Calculated properties

Q: What does rVV10 give for a sheet of PdTaF6 in C2/m (1 layer)?
A: The work function is 6.37 eV.

Task: estimate the PBEsol result for TaNbNi(100) surface in #70 (3.8 Å slab).
Answer: work function 4.44 eV

Q: What does BLYP give for LaIrGa<sub>3</sub>(100) surface in #107 (6.4 Å slab)?
A: The work function is 3.29 eV.

Task: estimate the r²SCAN+SOC result for YPtSn(10-10) surface in #189 (6.4 Å slab).
Answer: work function 3.34 eV